Simulation summary

r²SCAN+D3(BJ) gives a sheet of V3S2 in I4/mmm (1 layer) a mean nearest-neighbour distance of 2.406 Å, a height difference Δz between the highest and lowest atoms of 4.894 Å and a lattice constant a of 3.076 Å.
PBEsol gives MgIn4Ga4(0 0 1) in I4/mmm, No. 139 (film thickness 7.1 Å) a mean nearest-neighbour distance of 2.907 Å, a geometric slab thickness excluding atomic radii of 4.993 Å and a minimum nearest-neighbour distance of 2.725 Å.
r2SCAN predicts that the (110) surface of Sc5Pd4Au in P4/mmm (9.2 Å film) has a mean nearest-neighbour distance of 2.757 Å, a geometric slab thickness excluding atomic radii of 7.144 Å and a minimum nearest-neighbour distance of 2.671 Å.
PBEsol gives ZrCrGe(10-10) in P-62m, No. 189 (film thickness 5.8 Å) a mean nearest-neighbour distance of 2.561 Å, a geometric slab thickness excluding atomic radii of 4.368 Å and a minimum nearest-neighbour distance of 2.444 Å.
r2SCAN predicts that ZrTiPd2(1 1 0) in P4/mmm, No. 123 (film thickness 10.8 Å) has a mean nearest-neighbour distance of 2.677 Å, a geometric slab thickness excluding atomic radii of 8.997 Å and a minimum nearest-neighbour distance of 2.522 Å.
r2SCAN predicts that RhPt2Zn(11-20) in R-3m, No. 166 (film thickness 9.6 Å) has a mean nearest-neighbour distance of 2.605 Å, a geometric slab thickness excluding atomic radii of 8.447 Å and a minimum nearest-neighbour distance of 2.529 Å.
r2SCAN gives RuPt(11-20) in P-6m2, No. 187 (film thickness 8.2 Å) a mean nearest-neighbour distance of 2.581 Å, a geometric slab thickness excluding atomic radii of 6.774 Å and a minimum nearest-neighbour distance of 2.477 Å.
PBEsol gives CaMnNiP2(1 0 0) in I-4m2, No. 119 (film thickness 7.5 Å) a mean nearest-neighbour distance of 2.345 Å, a geometric slab thickness excluding atomic radii of 5.871 Å and a minimum nearest-neighbour distance of 2.145 Å.